Computed values

Nb_Ta⁰ in TaNbN₂ (No. 187) (relative to the pure elements, supercell of 36 atoms) was studied in SevenNet-0 (machine-learned potential), where its defect formation enthalpy ΔH_f equals 0.04 eV.
Within DFT (PBE), Al_Ga⁰ (site 1 of 3) in Ru₆Ga₅Al (No. 47) (relative to the pure elements, supercell of 24 atoms) is found to have a defect formation enthalpy ΔH_f of -0.76 eV.
Within PBE+D3(BJ), a neutral In-on-Te antisite (next to 3 Ga) in InGaTe2 (P-6m2) (32-atom cell, from the pure elements) (remark: doubtful) is found to have a defect formation enthalpy ΔH_f of 1.83 eV.
Within DFT (PBEsol), V_O⁰ in SiO₂ (No. 141) (Si-rich limit, 30-atom supercell) is found to have a defect formation enthalpy ΔH_f of 2.41 eV.
V_Ge⁰ in Ge₂As₂Te₅ (No. 164) (relative to the pure elements, supercell of 36 atoms) was studied in rev-vdW-DF2, where its defect formation enthalpy ΔH_f equals 0.42 eV.
Within r2SCAN meta-GGA, a neutral Si vacancy (4-fold site) in ZnSiO3 (Cm) (30-atom cell, from the pure elements) (remark: doubtful: it includes the strain energy of another functional's geometry) is found to have a defect formation enthalpy ΔH_f of 10.62 eV.
Within r²SCAN+rVV10, V_Sc⁰ in ScInO₃ (No. 155) (relative to the pure elements, supercell of 40 atoms) is found to have a defect formation enthalpy ΔH_f of 14.67 eV.
Hᵢ⁰ in Cs₂MnTe₂ (No. 15) (relative to the pure elements, supercell of 30 atoms) was studied in DFT-LDA (remark: doubtful: it includes the strain energy of another functional's geometry), where its defect formation enthalpy ΔH_f equals 0.59 eV.
Within DFT (PBE), V_Sc⁰ in cubic ScN (Sc-rich limit, 32-atom supercell) is found to have a defect formation enthalpy ΔH_f of 9.10 eV.
V_Ti⁰ in Ti₂CoNiSi₈ (No. 65) (relative to the pure elements, supercell of 24 atoms) was studied in DFT (PBE), where its defect formation enthalpy ΔH_f equals 3.93 eV.
Within DFT-LDA, V_Al⁰ (site 2 of 4) in Ta₂NbAl₉ (No. 12) (relative to the pure elements, supercell of 24 atoms) is found to have a defect formation enthalpy ΔH_f of 2.78 eV.
V_Al⁰ in w-AlN (Al-rich limit, 36-atom supercell) was studied in SCAN (remark: doubtful: it includes the strain energy of another functional's geometry), where its defect formation enthalpy ΔH_f equals 9.44 eV.
A neutral Li vacancy (site 2 of 2) in 9R Li (R-3m) (48-atom cell, from the pure elements) was studied in DFT (PBEsol), where its defect formation enthalpy ΔH_f equals 0.66 eV.
Within DFT (PBE), V_Ti⁰ in TiNbSi₄ (No. 38) (relative to the pure elements, supercell of 30 atoms) is found to have a defect formation enthalpy ΔH_f of 2.03 eV.
Se_S⁰ (site 1 of 2) in Mo₂S₂SeTe (No. 156) (-3% biaxial (0001) strain, 24-atom supercell, elemental reference states) was studied in DFT-LDA (remark: doubtful: it includes the strain energy of another functional's geometry), where its defect formation enthalpy ΔH_f equals 0.60 eV.
V_Cu⁰ (site 2 of 2) in Cu₂InAlSe₄ (No. 82) (relative to the pure elements, supercell of 32 atoms) was studied in PBE+D3, where its defect formation enthalpy ΔH_f equals 0.15 eV.